First-principles data

According to RPA@r2SCAN, tetragonal Ti₂PdPtGe₂ (space group P4̄m2) has an energy of mixing from TiPtGe and TiPdGe in the F-43m structure of 5.197 meV/atom.